Simulation summary

intermetallic Mg5Ga3 (C2/m) / r2SCAN / mean ε2 of the transitions between bands from 800 to 2500 nm: 62.8 / mean absorption of a small sphere in water from 700 to 1350 nm: 2.4 μm² per μm³ / mean absorption of a small sphere in water from 400 to 700 nm: 8.9 μm² per μm³
Mg2RuGe (P63/mmc) / r2SCAN / mean ε2 of the transitions between bands from 800 to 2500 nm: 17.7 / mean absorption of a small sphere in water from 700 to 1350 nm: 7.0 μm² per μm³ / mean absorption of a small sphere in water from 400 to 700 nm: 21.8 μm² per μm³